Compound & Space group & Method & Bulk modulus [GPa] \\
\hline
InSb2Se4I & C2/m, No. 12 & r²SCAN & 25 \\
Y3O4Br & Cmcm, No. 63 & r²SCAN & 120 \\